Computed values

compound	system	theory	remark	result
slab model of the orthorhombic Pca21 HfO<sub>2</sub> (011) surface (free-standing, 8 cation layers)	polar axis c, with 4 H2O taken up on each face per 37 Å² cell	r²SCAN+rVV10	not checked against measurements; includes the effect of the field from its faces' net charge	excess energy per surface area (mean of both faces, relative to the crystal and free H2O at 0 K) -0.296 J/m²; energy relative to the bulk monoclinic (P21/c) phase and free H2O at 0 K -40.9 meV per cation
slab model of the orthorhombic Pca21 Hf<sub>0.5</sub>Zr<sub>0.5</sub>O<sub>2</sub> (100) surface (free-standing, 8 cation layers)	polar axis c, Hf and Zr in alternate planes, in-plane lattice relaxed, with areas as cut, bare, faces named by its polarization as cut	LDA on r²SCAN+rVV10 geometries	not checked against measurements; the film left that phase as it relaxed, and what it became depends on the search	excess energy per surface area (mean of both faces, relative to the crystal) 1.420 J/m²; energy relative to the bulk monoclinic (P21/c) phase 325.9 meV per cation; vacuum level at the polarization's positive face minus that at its negative face 0.00 eV
T-phase (P42/nmc) ZrO<sub>2</sub> (110) film with 3 layers of metal ions and vacuum on both sides	indexed on a 3.6 × 3.6 × 5.2 Å cell, bare	LDA on r²SCAN+rVV10 geometries	not checked against measurements; the film left that phase as it relaxed, and what it became depends on the search	excess energy per surface area (mean of both faces, relative to the crystal) 1.639 J/m²; energy relative to the bulk monoclinic (P21/c) phase 957.1 meV per cation; magnitude of the difference between its faces' vacuum levels 0.02 eV